Hf6VCN6 [#139] | DFT-LDA | D(E) averaged from about 0.4 eV below to about 0.4 eV above E_F: 0.387 states/eV per atom
RbK2P [Fm-3m] | HSE06 hybrid DFT | CBM effective mass: 0.18 m₀
TaV3Mo4 [#47], Ti_V center (site 1 of 2), on 1 of 12 sublattice sites | DFT-LDA (remark: doubtful: it includes the strain energy of another functional's geometry) | substitution energy E_sub: 0.17 eV
Mg4Au2In [#166] | rev-vdW-DF2 | D(E) averaged from about 0.2 eV below to about 0.2 eV above E_F: 0.357 states/eV per atom
K2P2O5F2 [#15], Cs_K center, on 1 of 8 sublattice sites | AM05 (remark: doubtful: it includes the strain energy of another functional's geometry) | substitution energy E_sub: 0.07 eV
NbPt2Pd6 [C2/m], (100) surface, 11.1 Å film | DFT (PBEsol) | surface energy: 1.97 J m-2
Cu2ZnGeS2Te2 [#42], Bi_Ge center, on 1 of 4 sublattice sites | r²SCAN+D3(BJ) | D(E) averaged from about 0.4 eV below to about 0.4 eV above E_F: 0.254 states/eV per atom
AgAuAl2O4 [#12] | DFT (PBEsol) | average volume per atom: 11.0 Å³ per atom
MgHg2ZnS4 (11-20) [#160], 10.1 Å slab | HSE06 hybrid DFT | surface energy: 0.32 J m-2
TiNb4Ge3 (100) [#140], 10.1 Å slab | HSE06 hybrid DFT (remark: doubtful: it includes the strain energy of another functional's geometry) | surface energy: 2.59 J m-2
Sc3MnAl3Si2 [P31m], Sn substituting for Si, 1 in 6 | DFT (PBEsol) (remark: not the ground state) | D(E) averaged from about 0.4 eV below to about 0.4 eV above E_F: 0.540 states/eV per atom | degree of spin polarisation around E_F: -44.93 % | net spin magnetisation per cell: 4.106 Bohr magnetons | max. atomic spin moment m_s: 1.653 Bohr magnetons
ScCo4Sn2Ge4 [I-42m] | r2SCAN meta-GGA | ΔH_f: -0.18 eV/atom
ordered Mg0.25Zn0.75Rh (11-20) [#166], 8.5 Å slab | N12 (remark: doubtful) | D(E) averaged from about 0.2 eV below to about 0.2 eV above E_F: 0.924 states/eV per atom
Cu2InGa5P4S4 [#121] | SOGGA11 | theoretical band gap: 0.48 eV
YPSe4 [#2], 2D slab, 1 ML | HLE17 | VBM depth below vacuum: 7.49 eV
rutile GeO2, Ni_Ge center, on 1 of 16 sublattice sites | DFT (PBEsol) | substitution energy E_sub: 3.53 eV